LaRhGe2 (Cmcm) / r²SCAN (remark: without LO-TO splitting) / highest phonon wavenumber at q = 0 (without LO–TO splitting): 253 1/cm
AgCd2InS4 (I-42m, no. 121), p-type conduction / HSE06+SOC / thermopower at 600 K for a doping level of 1e+18 cm⁻³: 672 μV K⁻¹ / thermopower at 600 K for a doping level of 1e+19 cm⁻³: 475 μV K⁻¹ / thermopower at 600 K for a doping level of 1e+20 cm⁻³: 287 μV K⁻¹ / thermopower at 600 K for a doping level of 1e+21 cm⁻³: 128 μV K⁻¹
Zr4O5N2 (I4cm, no. 108) / r²SCAN / second-order elastic constant C11: 439 GPa / second-order elastic constant C12: 130 GPa / second-order elastic constant C13: 123 GPa / second-order elastic constant C33: 427 GPa / second-order elastic constant C44: 92.7 GPa / second-order elastic constant C66: 98.6 GPa
barium tetrafluorobromate (I-4, no. 82) / r²SCAN / Br–F nearest-neighbor distance: 1.88 Å / Ba–F nearest-neighbor distance: 2.66 Å
Sr3CoON2 (P4/mmm, no. 123) / r²SCAN and HSE06 / static dielectric constant κ: 16.9
BiP3O9 (P21/c), at 300 K / r²SCAN / phonon frequency below which 50% of the heat is carried: 45 1/cm / phonon frequency below which 90% of the heat is carried: 254 1/cm
Tl3VSe4 (I-43m, no. 217) / r²SCAN+rVV10 / E_hull: 0.0 meV atom⁻¹ / cohesive energy per atom: 3.48 eV/atom / crystal density: 7.05 g cm⁻³ / formation energy with SOC: -0.581 eV/atom
antimony trisulfide (P21/c, no. 14), at 600 kelvin / r²SCAN+rVV10 / phonon frequency below which 50% of the heat is carried: 36 1/cm / phonon frequency below which 90% of the heat is carried: 95 1/cm
CaZr(AsO4)2 (I-4m2, no. 119), at 600 kelvin / r²SCAN / cubic force at classical thermal amplitudes (% of harmonic): 20 / four-phonon scattering as a percentage of all scattering of heat-carrying phonons: 12 / percentage contribution of tunneling to thermal conductivity: 14
OsSbTe (P21/c, no. 14), at 600 kelvin / r²SCAN / phonon frequency at 50% of cumulative κ_lat (grain size 100 nm): 83 1/cm / phonon frequency at 90% of cumulative κ_lat (grain size 100 nm): 142 1/cm
titanite-type CaAlSiO4F / HSE06 / clamped-ion dielectric permittivity ε(∞): 2.71 / refractive index: 1.65 / n_max − n_min: 0.037 / sub-bandgap reflectance: 0.060 / clamped-ion polarisability: 7.46 Å³ per formula unit
NaAlO2 (Pna21), at 600 K / r²SCAN / phonon frequency below which 50% of the heat is carried: 73 1/cm / phonon frequency below which 90% of the heat is carried: 254 1/cm
ordered CuGaTe1.5S0.5 (C2, no. 5) / r²SCAN and r²SCAN+rVV10 (remark: signs depend on the cell's orientation) / electro-optic tensor element r43: -3.86 pm/V / electro-optic tensor element r63: -3.69 pm/V / electro-optic tensor element r32: -3.60 pm/V / electro-optic tensor element r41: -3.49 pm/V / electro-optic tensor element r52: -3.39 pm/V / electro-optic tensor element r12: 3.14 pm/V
BaMg2Pb2 (P4/nmm) / HSE06+SOC / undoped electrical conductivity over relaxation time at room temperature: 250 ×10¹⁸ per Ω m s / undoped electrical conductivity over relaxation time at 600 K: 240 ×10¹⁸ per Ω m s / undoped electrical conductivity over relaxation time at 900 K: 230 ×10¹⁸ per Ω m s
ordered Mg0.8Cd0.2Se (P3m1, no. 156), negative charge carriers (e⁻) / HSE06+SOC / thermopower at 900 K for a doping level of 1e+18 cm⁻³: -419 μV K⁻¹ / thermopower at 900 K for a doping level of 1e+19 cm⁻³: -222 μV K⁻¹ / thermopower at 900 K for a doping level of 1e+20 cm⁻³: -63 μV K⁻¹
BiNi2InO6 (R3, no. 146), at 300 kelvin / r²SCAN+U / median mean free path of heat carriers: 120 nm / median group velocity v_g of the heat carriers: 2.9 km s⁻¹ / median relaxation time τ of the heat carriers: 32 ps
ordered W0.5Mo0.5TeS (P-6m2, no. 187) / r²SCAN+rVV10 / rms displacement of S along c at 298 K: 0.073 Å / rms displacement of S perpendicular to c at 298 K: 0.077 Å
KCdSb (P4/nmm) / r²SCAN+SOC (remark: The undoped crystal's own electrons and holes change the coefficient by 10 μV/K or more up to 10²⁰ per cm³ at 300 K, up to 10²⁰ at 600 K and up to 10²⁰ at 900 K, and the second set's often at heavier doping and lower temperature too. Those values, of which some even have their sign reversed, hang on the gap, and on giving electrons and holes the same relaxation time. r2SCAN usually makes a gap too narrow. HSE06 gives these bands a gap of 0.14 eV) / undoped Seebeck coefficient at room temperature: -38 μV K⁻¹ / undoped Seebeck coefficient at 600 K: -38 μV K⁻¹ / undoped Seebeck coefficient at 900 K: -32 μV K⁻¹
CaYAgSe3 (P21/m, no. 11) / r²SCAN / phonon free energy F_ph(50 K): 23 meV atom⁻¹ / phonon free energy F_ph(100 K): 17 meV atom⁻¹ / phonon free energy F_ph(200 K): -7 meV atom⁻¹ / phonon free energy F_ph(298 K): -43 meV atom⁻¹ / phonon free energy F_ph(600 K): -197 meV atom⁻¹ / phonon free energy F_ph(1000 K): -462 meV atom⁻¹
Zn2NF (Pna21) / r²SCAN / phonon free energy F_ph(50 K): 54 meV atom⁻¹ / phonon free energy F_ph(100 K): 50 meV atom⁻¹ / phonon free energy F_ph(200 K): 34 meV atom⁻¹ / phonon free energy F_ph(298 K): 10 meV atom⁻¹ / phonon free energy F_ph(600 K): -103 meV atom⁻¹ / phonon free energy F_ph(1000 K): -309 meV atom⁻¹
Mg2Si2As3P (C2), at 300 K / r²SCAN / cubic force at classical thermal amplitudes (% of harmonic): 17 / four-phonon scattering as a percentage of all scattering of heat-carrying phonons: 7 / percentage contribution of tunneling to thermal conductivity: 0.00
La3AsS6 (Cmc21) / r²SCAN+rVV10 and r²SCAN / mean longitudinal optical phonon energy: 35 meV
lanthanum zirconate (Fd-3m, no. 227), at 300 kelvin / r²SCAN / phononic part of the thermal conductivity: 2.3 W/m-K / phonon thermal conductivity of the isotopically pure crystal: 2.3 W/m-K / κ_ph with boundary scattering for 100 nm grains: 1.8 W/m-K / lattice contribution to the thermal diffusivity: 1.0 mm²/s / heat capacity at constant volume (C_v): 2.34 MJ/(m³ K) / specific-heat-weighted anharmonic phonon linewidth in percent of frequency: 4.6 [measured: thermal conductivity = 1.55 W/(m K) (pyrochlore, approximate, at elevated temperature up to about 800 C)]
MgSnTe2 (P3m1, no. 156), at 300 kelvin / r²SCAN+rVV10 / median mean free path of heat carriers: 26 nm / median group velocity v_g of the heat carriers: 1.4 km s⁻¹ / median relaxation time τ of the heat carriers: 18 ps
AgGaSeS (I212121) / r²SCAN / per-axis rms displacement of Ag atoms from equilibrium at 0 K: 0.056 Å / per-axis rms displacement of Ga atoms from equilibrium at 0 K: 0.045 Å / per-axis rms displacement of Se atoms from equilibrium at 0 K: 0.045 Å / per-axis rms displacement of S atoms from equilibrium at 0 K: 0.053 Å
SrGa2P2 (R-3m), holes / r²SCAN+SOC (remark: The undoped crystal's own electrons and holes change the coefficient by 10 μV/K or more up to 10¹⁸ per cm³ at 600 K and up to 10¹⁹ at 900 K, and the second set's often at heavier doping and lower temperature too. Those values hang on the gap, and on giving electrons and holes the same relaxation time. r2SCAN usually makes a gap too narrow. HSE06 gives these bands a gap of 0.56 eV) / thermopower at 900 K for a doping level of 1e+18 cm⁻³: 15 μV K⁻¹ / thermopower at 900 K for a doping level of 1e+19 cm⁻³: 122 μV K⁻¹ / thermopower at 900 K for a doping level of 1e+20 cm⁻³: 104 μV K⁻¹
o-hafnium oxide (Pca21, no. 29), p-type conduction / r²SCAN+SOC / thermopower at room temperature for a doping level of 1e+18 cm⁻³: 632 μV K⁻¹ / thermopower at room temperature for a doping level of 1e+19 cm⁻³: 436 μV K⁻¹ / thermopower at room temperature for a doping level of 1e+20 cm⁻³: 250 μV K⁻¹ / thermopower at room temperature for a doping level of 1e+21 cm⁻³: 118 μV K⁻¹
tribarium tungstate (P-1, no. 2), p-type conduction / r²SCAN+SOC / thermopower at 900 K for a doping level of 1e+18 cm⁻³: 810 μV K⁻¹ / thermopower at 900 K for a doping level of 1e+19 cm⁻³: 612 μV K⁻¹ / thermopower at 900 K for a doping level of 1e+20 cm⁻³: 414 μV K⁻¹ / thermopower at 900 K for a doping level of 1e+21 cm⁻³: 216 μV K⁻¹
KCuO (I4/mmm, no. 139) / r²SCAN / Kurtz–Perry effective second-harmonic generation coefficient d_KP: 0.00 pm/V / d_max for E(2ω) ∥ E(ω): 0.00 pm/V
ordered Ba0.2Sr0.8O (C2/m, no. 12), p-type conduction / HSE06+SOC / thermopower at room temperature for a doping level of 1e+18 cm⁻³: 698 μV K⁻¹ / thermopower at room temperature for a doping level of 1e+19 cm⁻³: 501 μV K⁻¹ / thermopower at room temperature for a doping level of 1e+20 cm⁻³: 309 μV K⁻¹ / thermopower at room temperature for a doping level of 1e+21 cm⁻³: 152 μV K⁻¹
AgBi2SbS6 (R3) / r²SCAN and r²SCAN+rVV10 (remark: signs depend on the cell's orientation) / r33^el: 1.38 pm/V / r22^el: 0.90 pm/V / r13^el: -0.48 pm/V / r11^el: -1.19 pm/V / r51^el: -0.53 pm/V / r41^el: 0.00 pm/V
AlSiP (P3m1) / r²SCAN / largest ω_LO among the polar modes: 504 1/cm